Simulation summary

crystal  symmetry  case  lab value  theory  remark  result
Hg2Zn3S2Te3  R3m  +3% [1-100]/[11-20] shear strain  -  r2SCAN meta-GGA  without LO-TO splitting  highest-frequency Γ mode without LO–TO splitting 309 cm⁻¹
SrPb5Te6  C2/m  -  -  HSE06 hybrid DFT  -  computed smallest valence-to-conduction band gap at the same k-point 1.572 eV
HfZrGe2O8  I-4m2  -  -  GGA-PBEsol  without LO-TO splitting  highest-frequency Γ mode without LO–TO splitting 887 cm⁻¹
Pt2AgAu  P2/m  (001) plane strained biaxially by +2%  -  HSE06 hybrid DFT  -  computed E_gap 0.00 eV
zinc-blende gallium bismide  -  -  -  PET-OMAD-S (machine-learned potential)  -  B0 39 GPa
Hg2ZnSeTe2  Cm  -  -  Stillinger-Weber (force field)  without LO-TO splitting  highest-frequency Γ mode without LO–TO splitting 289 cm⁻¹
TiIrFeGe  I-4m2  -  -  GGA-PBEsol  -  electronic DOS in a window of about ±0.2 eV centered on the Fermi energy 0.438 states/eV per atom; mean Fermi velocity ⟨vF⟩ 4.052 10⁵ m/s
Be2Zn2Te3S  Cm  -  -  r2SCAN meta-GGA  -  heat of formation -0.59 eV atom⁻¹
OsP4 (osmium tetraphosphide)  C222_1  -  -  r2SCAN meta-GGA  -  heat of formation -0.43 eV atom⁻¹
MgHg3SeTe3  R3m  -  -  r2SCAN meta-GGA  -  average electron effective mass 0.04 m₀
LaYCo  Immm  under uniaxial strain of +0.8% in the [100] direction  -  PET-OMat-S (machine-learned potential)  -  mean atomic volume 26.3 Å³/atom
ZnAu2Al  P6_3/mmc  -  -  r2SCAN meta-GGA  -  mean atomic volume 17.1 Å³/atom
Na2HfCl2Br4  C2/m  -  -  DFT-LDA  -  mean atomic volume 26.4 Å³/atom
In2Al2P3As  R3m  -  -  GFN1-xTB (tight binding)  -  min. optical phonon freq. at Γ (imag. as negative) 22.38 cm⁻¹
Cu2TlAlS4  I-4  -  -  r2SCAN+SOC  -  mean atomic volume 20.2 Å³/atom
B2NP  P-4m2  -  -  PET-OMat-S (machine-learned potential)  -  B0 220 GPa
Mg2BeCd3Te6  P3m1  -  -  r2SCAN meta-GGA  -  mean atomic volume 32.7 Å³/atom
OsGa3  P4_2/mnm  (001) biaxial strain, ε∥ = +2.4%, ε⊥ = 0  -  r2SCAN meta-GGA  -  E_strain 20.22 meV per atom; half-trace of the in-plane stress tensor (compression negative) 7.136 GPa
CuSi2  Fm-3m  -  -  r2SCAN meta-GGA  -  mass per unit volume 4.501 g/cm^3; ⟨dNN⟩ 2.430 angstrom; unit-cell edge length a 5.611 angstrom; average Cu-site bond length (8 nearest neighbors) 2.430 angstrom
Y4Au3Li  P4/mmm  -  -  r2SCAN meta-GGA  -  electronic DOS in a window of about ±0.2 eV centered on the Fermi energy 0.571 states/eV per atom
Mg3Nb2O8  C2/m  under uniaxial strain of -3% in the [001] direction  -  HSE06 hybrid DFT  -  longest center-to-vertex distance in the Nb coordination polyhedron 1.909 angstrom; mean transverse normal strain 0.746 %
SrAuIn  P-1  -  -  HSE06 hybrid DFT  -  mean atomic volume 27.2 Å³/atom
Li2TlCl3  Immm  -  -  GGA-PBEsol  -  B0 29 GPa
MoO2Cl2 (molybdenum dioxydichloride)  Cc  -  -  DFT-LDA  -  computed E_gap 1.87 eV
In2Al3P5  I-4m2  in the In2Al3As5 lattice  -  WC  -  computed smallest valence-to-conduction band gap at the same k-point 1.252 eV
K2PdH6  Fm-3m  -  -  HSE06 hybrid DFT  -  computed smallest valence-to-conduction band gap at the same k-point 4.546 eV
Nb2Al3  P4/m  in the Zr2Al3 lattice  -  GGA-PBEsol  -  electronic DOS in a window of about ±0.2 eV centered on the Fermi energy 0.577 states/eV per atom
B4P2AsSb  P3m1  -  -  GFN1-xTB (tight binding)  -  elastic modulus C44 91.51 GPa; Poisson's ratio (Voigt–Reuss–Hill average) 0.192; empirical Vickers hardness estimate 17.72 GPa; longitudinal wave velocity of the polycrystalline aggregate 8.096 km s⁻¹; polycrystalline transverse sound velocity 4.998 km s⁻¹; Debye temperature derived from elastic moduli 692.1 K
Mg3Pt2PdGa3  P-62m  -  -  HSE06 hybrid DFT  -  heat of formation -0.75 eV atom⁻¹
VMoSi3Ge  Cm  +1.5% biaxial strain in the (100) plane  -  PET-MAD-S 1.6 (machine-learned potential)  without LO-TO splitting  highest-frequency Γ mode without LO–TO splitting 400 cm⁻¹
Sc3NiGa3Ge2  P-62m  -  -  BEEF-vdW  -  computed E_gap 0.00 eV
HfSi (hafnium monosilicide)  Cmcm  -  HfSi (Pnma): formation enthalpy -34 kcal/mol, or -0.737 eV/atom (298 K, listed as formation energy)  SevenNet-l3i5 (machine-learned potential)  -  heat of formation -0.83 eV atom⁻¹